First-principles data

DFT-PBEsol predicts that InAuPdSn (space group P3m1) has a mean density of states in a window of roughly ±0.2 eV centred on E_F of 0.492 states/eV per atom, a ⟨v_F⟩ of 8.113 10⁵ m/s, a polarization-averaged intraband plasma energy of 7.139 eV, a Drude plasma frequency for light polarized in the basal plane of 7.781 eV, a bare c-axis plasma frequency ω_p,c of 5.640 eV and a ρ × λ (directional average) of 9.449 10⁻¹⁶ Ω m².
DFT-PBEsol predicts that awaruite (FeNi3) ([001] axis strained uniaxially by +1%) (remark: doubtful) has a ⟨v_F⟩ of 3.257 10⁵ m/s.